{"formula": "reaction Ru(C6H6)(chd)* → Ru(cyclo[CCHCHCHCHCH])(chd)* + H* on Ru(10-15)", "case": "chd: 1,3-cyclohexadiene", "xc": "harmonic transition-state theory on RPBE//rev-vdW-DF2", "remark": "an adsorbate's ring lies on the surface, and has nearly left its metal", "log10(k_f/s⁻¹) at 200 °C": 11.2, "log10(k_f/s⁻¹) at 300 °C": 11.6, "log10(k_f/s⁻¹) at 400 °C": 11.8, "log10 of the backward rate constant in site⁻¹ s⁻¹ at 300 °C and unit coverages": -6.0}